Ca8Rh3Au2 in Cmmm / DFT (r2SCAN) / average QTAIM charge of Ca: 1.26 e / average QTAIM charge of Rh: -2.05 e / average QTAIM charge of Au: -1.96 e